Compound, Case, Functional, Remark, Log10 of the zero-point-corrected reverse rate per second (at 125 °C), Log10 of the zero-point-corrected reverse rate per second (at 400 °C)
Si_2O≡Si dangling bond near the interface in Si(001)/SiO2/HfO2, "0.5 Å into the Si from interface 4, the lower (001) face of Si against SiO2, total charge 0, reaction: among the atoms of Si-H + HF, a step that breaks Si-H, O-H and Hf-F and forms Si-F, Hf-H and H-H", r²SCAN + transition-state theory with a kT/h prefactor, one path at one site in one model; a more direct path may be much lower; not checked against measurements, -20.1, -6.4